crystal  case  functional  bond length Cl-Cu (to the surface) [Å]  height above the adsorbate-free surface's top heavy atom [Å]
pristine Cu(100)  Cl atom (bonded to 4 Cu of the surface) of adsorbed atomic Cl, at a coverage of 0.99/nm²  r2SCAN+rVV10  2.45  1.7